Simulation summary

Crystal	Space group	System	Method	Remark	Result
trigonal Nb2N	P-31m, no. 162	Cl interstitial, another low site, Cl next to 6 Nb and 1 N, host N displaced off the lattice sites, 2.07 Å from the nearest ideal Nb site	RPBE on rescaled r2SCAN geometries	not checked against measurements; the lowest interstitial has a host atom off its site, which may take a high barrier to reach	E − E_ref (no ZPE, ref. = most stable site in r2SCAN, with Cl adjacent to 6 Nb + 1 N and host N moved off-lattice) 0.06 eV
CO on the Si-terminated (110) surface of Mo3Si precovered with 17.0 O/nm²	-	1.35 nm² cell	rev-vdW-DF2	the surface itself rearranges; the layer rearranges into a lower form than its reference; the search may have missed a lower arrangement of the layer; may include a further rebuilding of the surface	net Bader charge of the adsorbate -0.02 e; adsorbate-induced work function change -0.47 eV; highest harmonic vibrational frequency of the adsorbate 2165 cm-1